With revPBE0, we obtain for CuSrBaSb [F$\bar{4}$3m] a median energy of optical excitations of 2.001 eV.
With LAK, we obtain for SrP$_{3}$ [C2/m] a median energy of optical excitations of 4.658 eV.
With ωB97X, we obtain for Mg$_{4}$Se$_{3}$O [Pm$\bar{3}$m] a median energy of optical excitations of 12.10 eV.
Calculations on In$_{4}$Cu$_{4}$SeS$_{7}$ [Imm2] with B3LYP yield a median energy of optical excitations of 6.221 eV.
Calculations on CaHF [F$\bar{4}$3m] with TM yield a median energy of optical excitations of 8.804 eV and an energy of mixing ΔE$_{mix}$ (reference states: CaF$_{2}$ and CaH$_{2}$, both in space group Fm$\bar{3}$m) of 5.054 meV per atom.
With r2SCAN meta-GGA, we obtain for rh-In$_{2}$O$_{3}$ a median energy of optical excitations of 8.296 eV.
With LAK, we obtain for Ga$_{4}$C$_{3}$ [C2/m] a median energy of optical excitations of 5.530 eV.
With DFT-LDA, we obtain for beta-MoSi$_{2}$ [P6$_{2}$22] a median energy of optical excitations of 2.887 eV.
With DFT (PBEsol), we obtain for AgAuF$_{6}$ [R$\bar{3}$] a median energy of optical excitations of 0.684 eV.
Calculations on BiLaO$_{2}$I$_{2}$ [P4mm] with HSE06+D3 yield a median energy of optical excitations of 6.670 eV.
With r2SCAN meta-GGA, we obtain for RhPS [P2$_{1}$3] a median energy of optical excitations of 3.685 eV.
With DFT (PBEsol), we obtain for SnSrF$_{6}$ [R$\bar{3}$m] a median energy of optical excitations of 12.46 eV.
With r2SCANh, we obtain for Zr$_{3}$HfO$_{8}$ [Pm] a median energy of optical excitations of 9.507 eV.
Calculations on SrCdH4F8 [F222] with TPSSh yield a median energy of optical excitations of 16.96 eV.
Calculations on Pb$_{5}$SnS$_{3}$TeSe$_{2}$ [Cm] with HSE06 hybrid DFT yield a median energy of optical excitations of 3.054 eV.
Calculations on Cu2ZnZrSe4 [I-42m] with SG4 yield a median energy of optical excitations of 3.235 eV.
With B3LYP, we obtain for Bi$_{3}$SbSeTe$_{5}$ [Pm] a median energy of optical excitations of 2.776 eV.
With TASK, we obtain for KAu2PSe4 [I222, no. 23] a median energy of optical excitations of 5.858 eV.
Calculations on TiCdTl$_{2}$O$_{4}$ [I$\bar{4}$] with DFT (PBEsol) yield a median energy of optical excitations of 5.499 eV.
With SCAN+rVV10, we obtain for Tl3WO3F3 [R3] a median energy of optical excitations of 6.797 eV.
With DFT (PBEsol), we obtain for $\mathrm{I_{Cl}}$ (site 1 of 2) in NiCs$_{2}$BrCl$_{5}$ [I4mm] (20% I) (remark: doubtful: two programs disagree under PBEsol) a median energy of optical excitations of 2.466 eV.
With HSE06 hybrid DFT, we obtain for V$_{2}$Mg$_{3}$O$_{8}$ [R$\bar{3}$m] a median energy of optical excitations of 9.041 eV.
With r2SCAN50, we obtain for Cu$_{4}$Ge$_{2}$Te$_{3}$Se$_{3}$ [P1] a median energy of optical excitations of 6.476 eV.
With HSE06 hybrid DFT, we obtain for Ca$_{4}$H$_{7}$F [P$\bar{4}$3m] a median energy of optical excitations of 8.280 eV and an energy of mixing ΔE$_{mix}$ (reference states: CaF$_{2}$ and CaH$_{2}$, both in space group Fm$\bar{3}$m) of 0.749 meV per atom.
Calculations on Mo$_{2}$ZrO$_{8}$ [C2/m] with HSE06 hybrid DFT yield a median energy of optical excitations of 7.747 eV.
With optPBE-vdW, we obtain for MoBaO$_{4}$ [C2/c] a median energy of optical excitations of 7.520 eV.
With M06-SX, we obtain for AlGeS$_{3}$ [P$\bar{3}$1m] a median energy of optical excitations of 7.381 eV.
With HSE06 hybrid DFT, we obtain for Li$_{4}$SiGeS$_{6}$ [Cm] a median energy of optical excitations of 7.700 eV.
Calculations on PbRhHfLi [F$\bar{4}$3m] with ωB97X yield a median energy of optical excitations of 7.974 eV.
With DFT (PBEsol), we obtain for SnMgGeO$_{3}$ [Cm] a median energy of optical excitations of 4.871 eV and a m$_{h}$* (harmonic average over directions) of 1.532 mₑ.
Calculations on BiSb$_{3}$SeTe$_{5}$ [Pm] with r2SCAN+D3(BJ) yield a median energy of optical excitations of 1.937 eV and an energy of mixing ΔE$_{mix}$ (reference states: Sb$_{4}$SeTe$_{5}$ and Bi$_{4}$SeTe$_{5}$, both in space group P2/m) of 3.240 meV per atom.
With DFT (PBEsol), we obtain for BaAg2O2 [I41/amd] a median energy of optical excitations of 4.793 eV.